Computed values

hybrid DFT (HSE06) gives a vanadium dopant on a Ga site in GaAs (gallium(III) arsenide) (charge -1, spin 3/2, about C3v symmetry, nucleus: As with 3 Ga at 2.42 to 2.44 Å and 1 V at 2.51 Å, 2.51 Å from the atom with the most spin, mean of 3 alike) a C_Q(⁷⁵As) of -106 MHz, an asymmetry parameter of the electric-field-gradient (EFG) tensor of 0.00, a net unpaired spin inside the atomic Voronoi polyhedron of -0.006 electrons, a spin-up minus spin-down s occupation in the atom's PAW sphere of -0.007 electrons, a PAW-sphere p spin population of the atom of -0.033 electrons and a d-projected spin magnetization within the atom's PAW sphere of 0.009 electrons.